Computed values

Al in Fm$\bar{3}$m, substitutional-interstitial Mo-H pair (Mo on the Al site), supercell with 108 lattice sites by DFT-r2SCAN (remark: not checked against measurements; only an order of magnitude, with no vibrational entropy) → log₁₀ K$_{eq}$ for the pairing reaction X + Y ⇌ XY at 100 °C (dilute limit, concentrations normalized per host atom) 3.5, log₁₀ K$_{eq}$ for the pairing reaction X + Y ⇌ XY at 400 °C (dilute limit, concentrations normalized per host atom) 2.3
Cu in Fm$\bar{3}$m, substitutional Mo-F pair (both on Cu sites), supercell with 108 lattice sites by RPBE on rescaled r2SCAN geometries (remark: not checked against measurements; only an order of magnitude, with no vibrational entropy) → log₁₀ K$_{eq}$ for the pairing reaction X + Y ⇌ XY at 100 °C (dilute limit, concentrations normalized per host atom) 2.7, log₁₀ K$_{eq}$ for the pairing reaction X + Y ⇌ XY at 400 °C (dilute limit, concentrations normalized per host atom) 1.5
Mo in Im$\bar{3}$m, defect pair of interstitial oxygen and off-center fluorine substituting for molybdenum, supercell with 108 lattice sites by PBEsol on rescaled r2SCAN geometries (remark: not checked against measurements; may include binding to the vacancy beside F; the interaction reaches far, so further shells and periodic images may matter; only an order of magnitude, with no vibrational entropy) → log₁₀ K$_{eq}$ for the pairing reaction X + Y ⇌ XY at 100 °C (dilute limit, concentrations normalized per host atom) 35.4, log₁₀ K$_{eq}$ for the pairing reaction X + Y ⇌ XY at 400 °C (dilute limit, concentrations normalized per host atom) 19.4